IrNiCu4 (space group P4/mmm) was studied in SCAN+rVV10, where its mean density of states in a window of roughly ±0.2 eV centred on E_F equals 0.713 states/eV per atom.
Within DFT-r2SCAN, LaAgAu2 (space group I4/mmm) is found to have a mean density of states in a window of roughly ±0.2 eV centred on E_F of 0.416 states/eV per atom and an average band velocity magnitude at E_F of 6.672 10⁵ m/s.